We ran HSE06 hybrid DFT on AlAsO4 (I41md) and found that its calculated minimum direct energy gap is 2.90 eV and its calculated band gap in the presence of spin-orbit coupling is 2.91 eV.

When C7H4BrN (P21/c, No. 14) is calculated with r2SCAN+rVV10, the calculated minimum direct energy gap is 3.74 eV.

When PbMoP2O8 (C2/c, No. 15) is calculated with r2SCAN+U, the calculated minimum direct energy gap is 1.35 eV and the calculated band gap in the presence of spin-orbit coupling is 1.33 eV.

We ran HSE06 hybrid DFT on CsGdCdTe3 (Cmcm, No. 63) and found that its calculated minimum direct energy gap is 2.31 eV and its calculated band gap in the presence of spin-orbit coupling is 1.88 eV.